r2SCAN run on In3Al2Sb3As2 [R3m], at 1.5 GPa finished: lowest optical phonon at the zone centre (negative if imaginary) = 27.52 cm⁻¹
LDA run on SrZrP2O8 [P-3m1] finished: lowest optical phonon at the zone centre (negative if imaginary) = -58.89 cm⁻¹
PBEsol run on Gd3InO [P-4m2] finished: shear modulus (Hill average) = 51.01 GPa, Young's modulus (Hill average) = 127.2 GPa, elastic constant C11 = 157.8 GPa, elastic constant C12 = 45.44 GPa, elastic constant C13 = 47.76 GPa, elastic constant C33 = 156.6 GPa
r2SCAN run on CuIn2PSe2 [I-4m2], at 2 GPa finished: volume = 24.3 Å³ per atom
HSE06 run on KRb3Sr4Bi4 [I4mm] finished: volume = 47.8 Å³ per atom
PBEsol run on ZrCo4Sn [F-43m] finished: density of states within about 0.2 eV of the Fermi level = 1.401 states/eV per atom, spin polarisation near the Fermi level = -47.19 %, shear modulus (Hill average) = 55.02 GPa, Young's modulus (Hill average) = 150.5 GPa, elastic constant C11 = 255.9 GPa, elastic constant C12 = 156.9 GPa
MACE-MPA-0 (machine-learned potential) run on In2GaN2As [P3m1] finished: energy of formation = -0.04 eV per atom
HSE06 run on SrIn2H2 [P-3m1] finished: bulk modulus = 38 GPa